DFT results

1. BaTl4 (C2/m): DFT (r2SCAN) reflectance (450 nm) 66 %, reflectance (550 nm) 64 %, reflectance (633 nm) 65 %, reflectance (650 nm) 65 %
2. La4SbAs2Se (P2/m): r²SCAN+rVV10 reflectance (450 nm) 32 %, reflectance (550 nm) 31 %, reflectance (633 nm) 32 %, reflectance (650 nm) 32 %
3. YPd7 (Fm-3m): DFT (r2SCAN) reflectance (450 nm) 51 %, reflectance (550 nm) 54 %, reflectance (633 nm) 58 %, reflectance (650 nm) 60 %
4. TaVMo2 (P4/mmm): DFT (r2SCAN) reflectance (450 nm) 56 %, reflectance (550 nm) 57 %, reflectance (633 nm) 55 %, reflectance (650 nm) 56 %
5. MgZrIn2 (P4/mmm): DFT (r2SCAN) reflectance (450 nm) 55 %, reflectance (550 nm) 53 %, reflectance (633 nm) 53 %, reflectance (650 nm) 53 %
6. EuBe2P2 (P-3m1): DFT (r2SCAN) reflectance (450 nm) 31 %, reflectance (550 nm) 35 %, reflectance (633 nm) 30 %, reflectance (650 nm) 29 %
7. Sr3Ag4Ge2 (C2/m): DFT (r2SCAN) reflectance (450 nm) 52 %, reflectance (550 nm) 62 %, reflectance (633 nm) 64 %, reflectance (650 nm) 63 %
8. Pt2ZrAl (Pnma): DFT (r2SCAN) reflectance (450 nm) 50 %, reflectance (550 nm) 51 %, reflectance (633 nm) 53 %, reflectance (650 nm) 53 %